First-principles data

Task: estimate the PBEsol + Landauer transport result for Mn on the Si site at the (111) twin boundary in MnP-type NiSi (2.63 solute atoms per nm²) (remark: the same calculation in r2SCAN missed its lab check on pure metals' clean boundaries; the solute hardly binds there; the solute's site lies off the boundary plane; the solute changed the boundary's structure; what a magnetic solute adds depends strongly on the functional; may not be converged).
Answer: specific resistance of one spin channel alone (spin up) 3.40 fΩ m² and specific resistance of one spin channel alone (spin down) 3.66 fΩ m²

Task: estimate the PBEsol on HSE06 geometries result for a Ca-on-Al substitution complexed with a Ge-on-Al substitution in sapphire (aluminium oxide) (charge +2, spin 1, about C1 symmetry, nucleus: Al with 6 O at 1.80 to 2.15 Å, 5.86 Å from the atom with the most spin) (remark: the isotropic part lacks core polarization).
Answer: isotropic ²⁷Al hyperfine coupling a -7.08 MHz and axial ²⁷Al hyperfine coupling b (A∥ = a + 2b) 0.08 MHz

Task: estimate the DFT-LDA result for a parallel bilayer of MgCl2 on PtSe2 in AbC CaB stacking (sites lettered from the bottom, anions in capitals, strained to a common lattice) (remark: not checked against measurements).
Answer: energy relative to AbC AbC stacking 42.90 meV per unit cell, interlayer spacing between the facing atomic planes 3.695 Å and electrostatic potential step (vacuum above minus below) 98.1 mV

Q: What does rev-vdW-DF2 give for C2H5 adsorbed on Ir(111) precovered with 2.9 PF3 per nm² (1.03 nm² cell) (remark: this method missed its lab check on clean surfaces)?
A: The formation energy (against CH4(g) and H2(g)) is 0.75 eV and the change in adsorption energy from the clean surface (positive if weaker) is -0.02 eV.

Q: What does HISS give for an Au-on-Hf substitution in HZO in Pc, monoclinic (net spin 0 μB at charge -3 and 1 μB at charge -4) (remark: it has rearranged away from the named sites; one charge is never the lowest (negative U); such values missed their lab check)?
A: The vertical photoionization energy (electron release from charge -4) is 2.14 eV.

Q: What does DD-PBE0 on HSE06 geometries give for F on O's site next to Sr on Hf's site in monoclinic HfO2 in P21/c (charge 0, spin 1/2, on the O site with 3 Hf at a mean 2.08 Å, about C1 symmetry, nucleus: Sr with 1 F at 2.30 Å and 6 O at 2.31 to 2.47 Å, part of the defect, 2.37 Å from the atom with the most spin) (remark: this charge is never the stable one; the sign means little, as η is near 1)?
A: The quadrupole coupling eQVzz/h of ⁸⁷Sr is -69.0 MHz.

Q: What does r2SCAN+rVV10 give for the etch step *NH2 + *NH → *N + NH3(g) (NH3 forming from NH2 and a neighbouring NH; once the site has reacted with 3 HCl) on bare cubic TaN(100), distorted (1.54 nm² cell) (remark: not checked against measurements; a higher saddle may lie on the way; its electronic state is in doubt; other bonds change too; the ideal slab's distortion is peculiar to this cell; the initial surface may have a lower form; the reference surface relaxed to a lower form; the saddle covers only a later part of the step; the saddle covers only part of the step)?
A: The reverse barrier (from the adsorbed products) is 1.38 eV.

Task: estimate the GGA-PBEsol result for the band of the C-H stretch of CH3 bonded to Al and Mo (the lower in wavenumber of 2 such; one mode per cell) at the reacting site after the step AlMe3 → AlMe2* + Me* on uncovered (110) face of molybdenum (1.1 nm² cell) (remark: such values missed their lab check in r2SCAN+rVV10; the product may have lower forms).
Answer: harmonic wavenumber 2541 cm-1